Simulation summary

Formula & Space group & System & Theory & Remark & Result \\
\hline
RbGeBr$_{2}$I & P2$_{1}$/m & neutral rubidium vacancy defect, relative to the pure elements, supercell of 30 atoms & hybrid DFT (HSE06) & - & formation energy E$_{f}$ 4.31 eV \\
CrIn$_{2}$ScO$_{6}$ & R3 & - & DFT-PBEsol & - & Hill-averaged shear modulus G$_{H}$ 77.37 GPa; polycrystalline Young's modulus (Hill) 203.3 GPa; C$_{11}$ 310.8 GPa; C$_{12}$ 158.1 GPa; C$_{13}$ 126.8 GPa; C$_{33}$ 227.2 GPa \\
GaMnMg$_{2}$N$_{4}$ & Pmn2$_{1}$ & neutral nitrogen vacancy defect (site 3 of 3), 32-atom host supercell & DFT (r2SCAN) & - & average outward movement of the atoms coordinating the defect site 0.039 angstrom; largest host-atom relaxation distance 0.164 angstrom \\
Ga$_{5}$AlPd$_{2}$Ni$_{8}$ & I4/mmm & - & PET-OMat-S (machine-learned potential) & - & volume 12.5 A^3/atom \\
Ga$_{4}$CoCa & P2$_{1}$/m & - & GAM & - & DOS within ~0.4 eV of E$_{F}$ 0.532 states/eV per atom \\
HgCdAg$_{4}$Si$_{2}$Se$_{2}$Te$_{6}$ & Cm & - & MACE-MPA-0+D3(BJ) (machine-learned potential) & - & Hill-averaged shear modulus G$_{H}$ 10.07 GPa; polycrystalline Young's modulus (Hill) 28.08 GPa; maximum zone-centre phonon frequency ω$_{max}$ of the modelled cell 356.7 cm-1; mixing energy relative to Ag$_{2}$CdSiSeTe$_{3}$ and Ag$_{2}$HgSiSeTe$_{3}$ in the P1 structure 0.001 meV per atom; Poisson's ratio (Hill) 0.394; polycrystalline longitudinal sound velocity 3.085 km/s \\
FeVTa$_{2}$(110) slab & P4/mmm & 8.7 Å slab & hybrid DFT (HSE06) & - & magnetic moment per atom 0.64 Bohr magnetons per atom \\
ZnMo$_{3}$ & Pm$\bar{3}$n & cadmium atom occupying a zinc lattice site, on 1 of 8 sublattice sites & r2SCAN+SOC & - & energy of substitution 1.35 eV \\
Al$_{3}$InAsSb$_{3}$ & P1 & neutral aluminum vacancy defect (site 2 of 3), 32-atom host supercell & hybrid DFT (HSE06) & - & theoretical widest band gap in the vicinity of the Fermi level 1.202 eV; theoretical occupied-unoccupied gap 0.000 eV \\
Zn$_{5}$CdMg$_{2}$O$_{8}$ & P3m1 & neutral cadmium vacancy defect, 64-atom host supercell & hybrid DFT (HSE06) & - & theoretical widest band gap in the vicinity of the Fermi level 1.304 eV; theoretical occupied-unoccupied gap 0.096 eV; total magnetic moment per cell 2 μB; largest atomic spin magnetic moment 0.852 μB \\
MgScCu2 & Fm-3m & Sn substituting for Mg, 1 in 8 & hybrid DFT (HSE06) & - & energy of substitution -1.08 eV \\
Al$_{2}$AuZr(100) slab & Cmcm & 10.2 Å slab & rMS-RPBEl & - & DOS within ~0.2 eV of E$_{F}$ 0.606 states/eV per atom \\
Mn$_{4}$VTi$_{3}$ & P4/mmm & neutral vanadium antisite on the titanium site (site 1 of 2), 32-atom host supercell & DFT (r2SCAN) & doubtful: the average over energy may be far from the value at the Fermi level itself, and can even change the other way & DOS within ~0.4 eV of E$_{F}$ 0.940 states/eV per atom \\
PdRh$_{4}$Ta$_{5}$(101) slab & P4/mmm & 11.2 Å slab & DFT-PBEsol & - & γ$_{surf}$ 2.88 J m-2 \\
CuRh$_{3}$Sc$_{4}$ & P4/mmm & neutral copper antisite on the scandium site (14-fold site), relative to the pure elements, supercell of 32 atoms & PET-MAD-S 1.6 (machine-learned potential) & - & formation energy E$_{f}$ 1.53 eV \\
Ra2ScWO6 & Fm-3m & Nb substituting for W, 1 in 4 & BEEF-vdW & - & DOS within ~0.4 eV of E$_{F}$ 0.259 states/eV per atom \\
stannite InMn$_{2}$CuSe$_{4}$ & - & iron atom occupying a manganese lattice site, on 1 of 8 sublattice sites & DFT (r2SCAN) & - & a 5.798 angstrom; unit-cell edge length c 11.67 angstrom; doped-site bond distance d$_{avg}$, averaged over the 4 nearest neighbours 2.457 angstrom; ΔV$_{atom}$/V$_{atom}$ -0.661 % \\
H$_{2}$MnPCO$_{6}$ & C2/m & silicon atom occupying a phosphorus lattice site, on 1 of 4 sublattice sites & hybrid DFT (HSE06) & - & energy of substitution 0.83 eV \\
AuZr$_{2}$C(001) slab & Cmcm & 9.3 Å slab & PET-OMat-S (machine-learned potential) & - & γ$_{surf}$ 1.54 J m-2 \\
Pt$_{2}$Sn$_{2}$HfS$_{10}$ & P3m1 & gallium atom occupying a tin lattice site (site 1 of 2), on 1 of 6 sublattice sites & rVV10 & - & energy of substitution 0.31 eV \\
Al$_{4}$Si$_{4}$TeSe$_{3}$ & Pm & - & hybrid DFT (HSE06) & doubtful: it includes the strain energy of another functional's geometry & mixing energy relative to AlSiTe and AlSiSe in the R$\bar{3}$m structure 4.165 meV per atom \\
potassium dititanate(010) slab & C2/m & 3.8 Å slab & DFT (r2SCAN) & - & conduction band minimum below the vacuum level 0.93 eV \\
Sr2Nb2O7 & C2/m & - & DFT (r2SCAN) & doubtful & electron effective mass 2.23 m_0 \\
WNb$_{4}$C$_{2}$N$_{3}$ & P$\bar{6}$m2 & - & hybrid DFT (HSE06) & - & DOS within ~0.4 eV of E$_{F}$ 0.256 states/eV per atom \\
Ni8Cu & I4/mmm & - & DFT (r2SCAN) & - & a 7.406 angstrom; unit-cell edge length c 3.485 angstrom; D$_{calc}$ 9.262 g/cm^3; average distance from each atom to its closest neighbor 2.443 angstrom; minimum atomic pair distance r$_{min}$ 2.431 angstrom \\
SnMgGe$_{2}$O$_{6}$ & R3 & sheet, 1 ML & DFT (LDA) & doubtful & conduction band minimum below the vacuum level 2.61 eV \\
PtRh$_{2}$Nb & P4/mmm & titanium atom occupying a niobium lattice site, on 1 of 8 sublattice sites & DFT-PBEsol & - & DOS within ~0.4 eV of E$_{F}$ 0.573 states/eV per atom \\
MnPbNa$_{2}$Cl$_{6}$ & R3 & bromine atom occupying a chlorine lattice site (site 1 of 2), on 1 of 24 sublattice sites & r2SCAN+rVV10 & doubtful: it includes the strain energy of another functional's geometry & energy of substitution 0.36 eV \\
CuTeSe(001) slab & P2$_{1}$3 & 9.4 Å slab & PET-MAD-S 1.6 (machine-learned potential) & - & γ$_{surf}$ 0.16 J m-2 \\
Pt4AuCu & P4/mmm & (101) surface, 10.7 Å film & vdW-DF3-opt1 & - & DOS within ~0.2 eV of E$_{F}$ 1.183 states/eV per atom \\
K2NiF4-type Ca2SiO4 & I4/mmm & Se substituting for Si, 1 in 5 & RS-DDH & - & theoretical widest band gap in the vicinity of the Fermi level 5.864 eV; theoretical occupied-unoccupied gap 5.864 eV \\
Y$_{2}$CaSe$_{4}$ & P2/m & arsenic atom occupying a selenium lattice site (4-fold site), on 1 of 16 sublattice sites & DFT (LDA) & - & total magnetic moment per cell 0.953 μB; largest atomic spin magnetic moment 0.253 μB \\